formula; symmetry; case; theory; remark; formation energy [eV/atom]
InGeTe; R-3m, rhombohedral; 2D form, 1 layer thick; rVV10; -; -0.11
Sn4SbAs3S2Te8; Cm; -; rev-vdW-DF2; -; -0.20
Ga2MnV3C2; P3m1, trigonal; -; GGA-PBEsol; -; -0.49
Sn2Fe2OsRuZr2; P-42m, tetragonal; -; OFR2; doubtful: it includes the strain energy of another functional's geometry; -0.32
Mo2Nb4Si3Ge; Amm2, orthorhombic; -; vdW-DF2; -; -0.24
Cu2MgCaP2; P-3m1, trigonal; -; LDA; doubtful: it includes the strain energy of another functional's geometry; -0.65
LaBiO4; P21/c; -; r2SCAN+D4; -; -2.23
Hg2SiTe4; I-42m, tetragonal; -; TM; doubtful: it includes the strain energy of another functional's geometry; -0.07
zirconium digermanide; P6222, hexagonal; -; GGA-PBEsol; -; -0.63
GaIn2As2Sb; I-4m2, tetragonal; -; r²SCAN; -; -0.30
OsCs2O2F4; C2/m, monoclinic; -; HSE; -; -2.09
In2Ga4P5As; P3m1; -; HSE; -; -0.41
Bi2InTi5; I4/mcm, tetragonal; -; SevenNet-0 (machine-learned potential); -; -0.19
Ag2Ga2STe3; C2; -; rSCAN; doubtful: it includes the strain energy of another functional's geometry; -0.40
Ga3InSe3S; Pm, monoclinic; -; rev-vdW-DF2; -; -0.56
ZrHf3Pb2Ba2O12; P-4m2, tetragonal; -; GGA-PBEsol; -; -2.97
Au4ScCa; P4/mmm, tetragonal; -; r²SCAN; -; -0.76
GaCu2AsSe4; I-42m, tetragonal; -; PET-OMat-S (machine-learned potential); -; -0.23
InZn2AgSr; Imm2, orthorhombic; -; r2SCAN+SOC; doubtful: it includes the strain energy of another functional's geometry; -0.27
TaTiGe; I4/mmm, tetragonal; -; LDA; doubtful: it includes the strain energy of another functional's geometry; -0.50
CaPtAl2; R3m; -; GGA-PBEsol; -; -0.76
VHfS2Se2; Cm, monoclinic; -; optPBE-vdW; doubtful: it includes the strain energy of another functional's geometry; -1.15
ScInGaAlO6; R3; -; GGA-PBEsol; -; -2.51
Sn2BiSbSe5; Cm; -; r²SCAN; -; -0.34